Ag2HgO4 (space group I41/a) by r2SCAN with spin–orbit coupling → r2SCAN-calculated gap including spin-orbit effects 0.89 eV
Na2SrZrCl8 (space group P2/m) by r2SCAN with spin–orbit coupling → r2SCAN-calculated gap including spin-orbit effects 3.02 eV
InSb2O4Cl (space group P4/mmm) by r2SCAN with spin–orbit coupling → r2SCAN-calculated gap including spin-orbit effects 1.43 eV
Ca2ZnBiSb (space group Pmmn) by r2SCAN with spin–orbit coupling → r2SCAN-calculated gap including spin-orbit effects 0.00 eV